Na₁₁AgBiNb₃O₁₆ in Cm, (010)-oriented surface / DFT-r2SCAN / ionization energy 2.94 eV
TaW2B2 in P4/mbm, (201) surface / DFT-r2SCAN / γ_surf 2.70 J/m²
Ba₃PtZrSe₂S₄ in Cc, K_Ba defect / the study of a defect (r²SCAN, along one configuration coordinate) / width of the acceptor-related luminescence band at room temperature 0.35 eV / defect Huang-Rhys factor S 17.8
Sc₃CoC₄ in Immm / DFT-r2SCAN / total magnetic moment per atom 0.00 μB per atom
Co₃Pt in P2/m, (001)-oriented surface, slab: large / RPBE / RPBE adsorption energy of O 1.01 eV
Hg₂CdZn₂Be₃Te₈ in P4̄ / G0W0@r²SCAN (with r²SCAN's spin-orbit coupling added) / computed minimum direct band gap (G0W0+SOC) 1.99 eV / computed direct QP gap minus fundamental QP gap (G_0W_0, SOC included) 0.00 eV
ZnMoN₂ in P6₃mc / DFT-r2SCAN / total magnetic moment per atom 0.00 μB per atom
Cs₂PdI₄ in P4/mmm, (211)-oriented surface / r²SCAN+rVV10 (remark: may be polar) / γ_surf 0.22 J/m²
monoclinic Li2ZrO3 in C2/c, O vacancy / the study of a defect (r²SCAN, against HSE06's band edges) / oxygen vacancy formation energy (oxygen-poor limit, EF at midgap) -1.49 eV
AgIn₃TeSe₄ in P1 / r²SCAN+rVV10 / G-modulus 15 GPa / Young's modulus E 40 GPa
Cu5Sn4 in C2/m / DFT-r2SCAN / total magnetic moment per atom 0.00 μB per atom
Ni₅BeB₂ in I4/mcm / DFT-r2SCAN / bulk elastic modulus 230 GPa